Simulation summary

marcasite-type FeP2 (space group Pnnm) by PET-OMat-S (machine-learned potential) → E_form -0.57 eV atom⁻¹; vs observed: formation enthalpy = -46 kcal/mol, or -0.665 eV/atom (298 K)